First-principles data

At the r²SCAN + T-matrix and Boltzmann transport level, Be on C's site in 3C-SiC [F-43m] (neutral, 2 unpaired electrons, 1e20 defects/cm³, 300 K, relaxation-time approximation) (remark: this method missed its lab check; leaves out scattering by the defect's spin or reorientation; may not be converged in the phonon mesh) shows a frequency at which the cumulative κ$_{L}$ reaches 50% of its total of 1.9 THz and a phonon mean free path at 50% cumulative thermal conductivity of 2800 nm.